ZnRh2Se4 (space group #227), Mn at the Rh position; HSE; (1+/0) defect level above the top of the valence band 0.23 eV; (1+/0) defect level below the bottom of the conduction band 1.11 eV; (0/1-) defect level above the top of the valence band 0.60 eV; (0/1-) defect level below the bottom of the conduction band 0.73 eV
ZnSnP14 (space group #62), Si at the P position, on the 8d position, fractional coordinates 0.02, 0.58, 0.85; HSE; (1+/0) defect level above the top of the valence band 0.33 eV; (1+/0) defect level below the bottom of the conduction band 1.55 eV; (0/1-) defect level above the top of the valence band 0.57 eV; (0/1-) defect level below the bottom of the conduction band 1.31 eV